First-principles data

TiAl3 (titanium trialuminide) (I4/mmm, No. 139), Ru on the Ti site, rich limits set by the pure elements or spontaneous vacancies, ignoring other compounds by optB86b-vdW on r²SCAN geometries (remark: not checked against measurements) -> solution energy (Ti-rich, Ru from bulk Ru) 0.14 eV, solution energy (Al-rich, Ru from bulk Ru) -1.47 eV